Crystal, Symmetry, Method, Result, measured
trigonal NiAsO3 (0001), P-31m, r²SCAN, E_vac − EF 5.77 eV, -
MnPt, P4/mmm, r²SCAN, compression modulus 182 GPa, -
rhombohedral InYSe2, R-3m, r2SCAN+rVV10, G 25 GPa; Young's modulus (Y) 63 GPa, -
EuGe2-type CaSi2, P-3m1, anisotropic Eliashberg theory in r2SCAN, "Tc (anisotropic Eliashberg, r2SCAN) 0.0 K", "CaSi2 (α-ThSi2 type, I41/amd): superconducting temperature = 1.58 K"
Sr3Hg2, P4/mbm, r²SCAN, compression modulus 26 GPa, -
tetragonal Mg4Te3Se, P-4m2, r2SCAN+rVV10, "maximum thickness-extensional electromechanical coupling k_t² 0.9 %; maximum longitudinal piezoelectric strain coefficient 5.1 pC/N; e33,max 0.20 C/m²; maximum effective transverse piezoelectric coefficient e31,f 0.19 C/m²; largest g33 over all crystal orientations 78.1 mV m/N; max. harvester FoM e31,f²/ε 0.6 GPa", -
monoclinic NbFeCa2O6, P2_1/c, "HSE06, on the structure from r2SCAN, of the electrons alone, at long wavelengths", index of refraction 2.179; birefringence δ 0.018, -
monoclinic Ti5HfC4, C2/m, r²SCAN, net magnetic moment μ 0.00 Bohr magnetons per atom, -